Calculated properties

monoclinic ZrO₂(001) hydroxylated to 7.5 bridged OH groups/nm², surface Zr atom (bonded to 6 O, and to Cl of the adsorbate; 1.1 Å below the adsorbate-free surface's top heavy atom) beside the adsorbed product of the step O-H* + AlMe2Cl → O-AlMeCl* + CH4, coverage 0.93 per nm²
functional: HSE06 ΔSCF on r2SCAN+rVV10 geometries
remark: its lab check passed, but had no case like this; the product may have lower forms; less sure for a transition metal in a compound
Zr 3d5/2 BE shift from the substrate signal: -0.01 eV